compound, symmetry, system, theory, remark, result
BaGa2Sb2, Pnma, "(100) surface, ending in Ga over Ba", r²SCAN+rVV10, -, surface formation energy 0.57 J/m²
PdGe0.25Si0.75, Pnma, random alloy, DFT-r2SCAN, -, atomic volume 15.1 A^3/atom
La3YO6, R-3, "Mg on Y's site, site 3a at 0 0 0", r²SCAN with HSE06 band edges, -, ZPL energy for electron capture by the 0 charge state 4.32 eV; structural relaxation energy after a defect of charge 0 captures an electron 1.22 eV; average phonon energy for electron capture in charge state 0 48 meV; lower-bound Huang-Rhys factor for capture of an electron by the defect with charge 0 25.5; classical energy barrier to non-radiative electron capture by the defect in charge state 0 1.96 eV; PL peak position for radiative electron capture by the 0 charge state 3.09 eV
SbAsSe3, Pnma, Sn on As's site, DFT-HSE06, further charges may be stable, (+/-) thermodynamic transition level above the valence band edge 0.77 eV; (+/-) thermodynamic transition level below the conduction band edge 0.16 eV
Ba3ZnO4(10-11), R-3c, "top layer half a layer of BaZnO, then Ba", DFT-r2SCAN, -, Δz of surface Zn (positive away from the slab center) 0.43 angstrom; Δz of surface O (positive away from the slab center) -0.06 angstrom; Δz of surface Ba (positive away from the slab center) 0.03 angstrom
Cd2ZnS3, Imm2, Li dopant on a Zn site, r²SCAN with HSE06 band edges, -, (+/0) thermodynamic transition level above the valence band edge 0.20 eV; (+/0) thermodynamic transition level below the conduction band edge 2.16 eV; (0/-) thermodynamic transition level above the valence band edge 0.26 eV; (0/-) thermodynamic transition level below the conduction band edge 2.11 eV
Sr2ScGaS5, Cmc2_1, Sr-on-Sc antisite defect, r²SCAN with HSE06 band edges, further charges may be stable, (0/-) thermodynamic transition level above the valence band edge 0.55 eV; (0/-) thermodynamic transition level below the conduction band edge 2.38 eV
half-Heusler TiPtGe, F-43m, "B on Ge's site, in the growth that favours it most", r²SCAN with HSE06 band edges, further charges may be stable, defect formation energy E^f for a mid-gap Fermi level 2.53 eV
SnGeF6(100), Fm-3m, "top layer F, then SnGeF4, from the bulk band edges", DFT-HSE06, -, E_vac − E_VBM 8.54 eV
gamma-barium metaphosphate(001), -, "top layer O, then P", DFT-r2SCAN, -, surface formation energy 0.47 J/m²
palmierite-type Ba3Nb2O8, R-3m, "(0001) surface, ending in Ba over 3 O", DFT-r2SCAN, -, average surface stress (fxx + fyy)/2 (positive in tension) 0.8 N/m
Ba3S4I2, C2/c, "Ba-site vacancy, 4e site (0, 0.18, 0.25)", r²SCAN+rVV10 with HSE06 band edges, further charges may be stable, (+/0) thermodynamic transition level above the valence band edge 0.37 eV; (+/0) thermodynamic transition level below the conduction band edge 2.88 eV; (0/-) thermodynamic transition level above the valence band edge 0.75 eV; (0/-) thermodynamic transition level below the conduction band edge 2.51 eV; (-/2-) thermodynamic transition level above the valence band edge 1.20 eV; (-/2-) thermodynamic transition level below the conduction band edge 2.05 eV